Computed values

| Crystal | Symmetry | System | Method | Remark | Result |
|---|---|---|---|---|---|
| Sc4FeAl3 | P4/mmm | (110) surface, 9.1 Å film | SevenNet-0 (machine-learned potential) | - | surface energy 1.23 J/m2 |
| Cd<sub>3</sub>S<sub>2</sub>Te | Imm2 | - | hybrid DFT (HSE06) | - | lattice constant a 4.320 Å; lattice constant b 12.97 Å; lattice constant c 6.088 Å; density 5.149 g/cm³; mean distance to the nearest neighbour 2.595 Å; shortest distance between two atoms 2.553 Å |
| V<sub>2</sub>O<sub>5</sub> | P2<sub>1</sub>/c | atomically thin sheet, 1 layer thick | HSE06+D3(BJ) | doubtful | hole mass (harmonic mean over directions) 5.360 m_e |
| CaPt<sub>3</sub>B | Pm | neutral B interstitial, 30-site supercell, all Δμ = 0 relative to the elemental phases | DFT (r2SCAN) | - | formation energy 0.47 eV |
| (100)-oriented SbAlTe<sub>3</sub> surface | P-1 | 8.1 Å thick layer | hybrid DFT (HSE06) | doubtful: it includes the strain energy of another functional's geometry | surface energy 0.05 J/m2 |
| NbWS4 | Cm | - | DFT (r2SCAN) | - | density of states within about 0.4 eV of the Fermi level 0.354 states/eV per atom |
| FeIr<sub>2</sub>Ni | I-4m2 | - | SevenNet-l3i5 (machine-learned potential) | without LO-TO splitting | highest zone-center phonon 249 cm-1 |
| SrLa<sub>2</sub>O<sub>4</sub> | Fd-3m | Ba atom occupying a La lattice site, 1-in-8 replacement | hybrid DFT (HSE06) | - | calculated widest gap near the Fermi level 4.298 eV; net spin moment of the cell 1 μB; largest spin moment on one atom 0.259 μB |
| Sb<sub>3</sub>Se<sub>4</sub> | R-3m | atomically thin sheet, 2-layer | HSE06+D3(BJ) | - | calculated band gap 0.00 eV |
| La<sub>2</sub>TiIr<sub>3</sub>Si<sub>4</sub> | C222 | Zn atom occupying a Si lattice site (site 2 of 3), 1-in-12 replacement | DFT (PBEsol) | - | density of states within about 0.4 eV of the Fermi level 0.661 states/eV per atom |
| InAl<sub>3</sub>Ga<sub>2</sub>Te<sub>3</sub>Se<sub>3</sub> | Cm | - | PET-OMAD-S+D3(BJ) (machine-learned potential) | - | shear modulus (Hill average) 18.81 GPa; Young's modulus (Hill average) 46.99 GPa; highest zone-centre vibration of the computed cell 390.2 cm⁻¹; energy of mixing from InGa5Te3Se3 and InAl5Te3Se3 in the Cm structure -1.408 meV/atom; Poisson's ratio (Hill average) 0.249 |
| LiW<sub>31</sub> | Fm-3m | - | DFT (PBEsol) | - | density of states within about 0.4 eV of the Fermi level 0.441 states/eV per atom |
| Ir<sub>3</sub>RhIn<sub>4</sub> | I4/mmm | neutral Ir antisite on the In site, simulation box of 32 atoms | DFT (r2SCAN) | - | density of states within about 0.4 eV of the Fermi level 0.535 states/eV per atom |
| TaW<sub>2</sub>SnS<sub>8</sub> | Imm2 | neutral F in an interstitial position, simulation box of 24 atoms | r2SCAN+rVV10 | doubtful: the cells may differ in a second way, such as a distortion that only some of them made, so their differences needn't come from the stated change | largest shift of a host atom 1.170 Å |
| Ti<sub>6</sub>Cr<sub>2</sub>C<sub>3</sub>N<sub>5</sub> | P1 | F atom occupying a N lattice site (site 4 of 5), 1-in-10 replacement | DFT (PBEsol) | - | lattice constant a 2.995 Å; lattice constant b 6.664 Å; lattice constant c 7.867 Å; mean distance from the doped site to its 6 nearest neighbours 2.282 Å; change in volume per atom 1.315 % |
| ordered Sc<sub>4.5</sub>In<sub>1.5</sub>N | P-3m1 | Bi atom occupying an In lattice site (site 2 of 2), 1-in-6 replacement | DFT (PBEsol) | - | density of states within about 0.4 eV of the Fermi level 0.830 states/eV per atom |
| (010)-oriented Ti<sub>3</sub>Pt<sub>2</sub>NiSi<sub>3</sub> surface | Imm2 | 12.2 Å thick layer | r2SCAN+rVV10 | - | ionization potential 4.51 eV |
| CaInGaF<sub>6</sub> | P312 | neutral Li in an interstitial position, 27-site supercell, all Δμ = 0 relative to the elemental phases | PET-OMat-S (machine-learned potential) | - | formation energy -0.94 eV |
| (110)-oriented YScPd<sub>2</sub> surface | Fm-3m | 9.5 Å thick layer | DFT (PBEsol) | - | work function 3.28 eV |
| Tl5BiSe4 | C2/m | (110) surface, 8.3 Å film | DFT (PBEsol) | - | calculated band gap 1.26 eV |
| rhabdophane-type LaPO<sub>4</sub> | - | Sn atom occupying a P lattice site, 1-in-6 replacement | DD-r2SCANH | - | net spin moment of the cell 1 μB; largest spin moment on one atom 0.246 μB |
| (100)-oriented La<sub>2</sub>Rh<sub>2</sub>Pd surface | P4/mbm | 3.7 Å thick layer | SevenNet-l3i5 (machine-learned potential) | - | surface energy 0.90 J/m2 |
| (110)-oriented MgZr<sub>2</sub>Rh surface | P4mm | 6.8 Å thick layer | hybrid DFT (HSE06) | - | density of states within about 0.2 eV of the Fermi level 0.496 states/eV per atom |
| SC16 GaAs | Pa-3 | Bi atom occupying a Ga lattice site, 1-in-16 replacement | r2SCAN+D3(BJ) | - | substitution energy 1.31 eV |